First-principles data

formula & system & method & remark & result \\
\hline
amorphous Ga-Zn oxide (Ga:Zn = 1:2) & Zn atom (bonded to 4 O; 3.14 Å from the defect) at an O vacancy (charge 0; the missing O was bonded to 4 Zn; nearest metals Zn at 1.4 Å, Zn at 1.4 Å, Zn at 1.7 Å, Zn at 3.1 Å and Zn at 3.4 Å) & r2SCAN meta-GGA & such values missed their lab check; a learned potential made the glass & zinc-67 quadrupolar coupling C_Q 32.5 MHz; EFG asymmetry parameter η 0.79 \\
non-crystalline Ga-Zn oxide of metal composition Ga:Zn = 1:1 & Zn atom (bonded to 4 O; 2.92 Å from the defect) at interstitial H (charge -1; as H on metal; nearest metals Ga at 1.5 Å, Zn at 2.8 Å, Zn at 2.9 Å, Ga at 3.1 Å and Ga at 3.2 Å) & HSE06 on r²SCAN geometries & such values missed their lab check; a learned potential made the glass; usually not the lowest form at this charge & zinc-67 quadrupolar coupling C_Q -21.9 MHz \\
non-crystalline In-Zn oxide of metal composition In:Zn = 1:5 & Zn atom (bonded to 4 O; 3.71 Å from the defect) at an O vacancy (charge +2; the missing O was bonded to 2 In and 2 Zn; nearest metals In at 2.2 Å, Zn at 2.2 Å, In at 2.4 Å, Zn at 2.5 Å and Zn at 3.2 Å) & HSE06 on r²SCAN geometries & such values missed their lab check; a learned potential made the glass; the structure isn't a minimum in HSE06 & zinc-67 quadrupolar coupling C_Q 24.2 MHz \\
non-crystalline In-Zn oxide of metal composition In:Zn = 1:2 & Zn atom (bonded to 4 O; 3.76 Å from the defect) at an O vacancy (charge +2; the missing O was bonded to 1 In and 3 Zn; nearest metals Zn at 1.8 Å, In at 2.5 Å, Zn at 2.5 Å, Zn at 2.6 Å and In at 3.3 Å) & r2SCAN meta-GGA & such values missed their lab check; a learned potential made the glass; includes a lasting rearrangement of the glass & zinc-67 quadrupolar coupling C_Q 24.6 MHz; EFG asymmetry parameter η 0.20 \\